Calculated properties

Within r2SCAN, the rubidium iron ruthenium arsenide RbFeRuAs2 (space group #119) is found to have a volume of 22.0 A^3/atom.
Within r2SCAN, the Cr-Fe-Ir compound CrFe5Ir6 (space group #71) is found to have a volume of 13.4 A^3/atom.